DFT (r2SCAN) predicts that Zn$_2$Cu$_2$Sr$_3$As$_4$ (space group P$\bar{3}$m1, No. 164) has a ΔH$_f$ of -0.9 eV atom⁻¹.

SevenNet-0 (machine-learned potential) gives SnAu$_5$Sb (space group P4/mmm, No. 123) a ΔH$_f$ of -0.1 eV atom⁻¹.

hybrid DFT (HSE06) gives MgAu4As2 (space group P42/mnm) (remark: doubtful: it includes the strain energy of another functional's geometry) a ΔH$_f$ of 0.0 eV atom⁻¹.

MACE-MPA-0 (machine-learned potential) gives Ni$_3$Co$_2$Rh$_2$Ir (space group Fmmm, No. 69) a ΔH$_f$ of 0.0 eV atom⁻¹.

hybrid DFT (HSE06) gives Mo$_4$Ta$_3$ (space group I4/mmm, No. 139) a ΔH$_f$ of -0.2 eV atom⁻¹.

DFT (LDA) predicts that In$_2$RhV$_5$ (space group P$\bar{4}$m2, No. 115) (remark: doubtful: it includes the strain energy of another functional's geometry) has a ΔH$_f$ of 0.0 eV atom⁻¹.

DFT (PBEsol) gives ordered Sn$_2$CdS$_{1.5}$Te$_{1.5}$ (space group P3m1, No. 156) a ΔH$_f$ of -0.3 eV atom⁻¹.

DFT (PBEsol) gives ScTiNi4Al2 (space group P-6m2) a ΔH$_f$ of -0.6 eV atom⁻¹.